Simulation summary

Calculations on polar o-HfO₂ with 6.25% of the cations replaced by Ag and 4.69% of the O sites left vacant as compensation (unstressed, disorder represented by a single Hf₃₀Ag₂O₆₁ quasirandom cell) with r2SCAN+rVV10 yield an ECN(Ag) of 4.4, an average bond length of Ag of 2.360 Å, an ECN(Hf) of 6.5, an average bond length of Hf of 2.120 Å, an ECN(O) of 3.3 and an average bond length of O of 2.122 Å.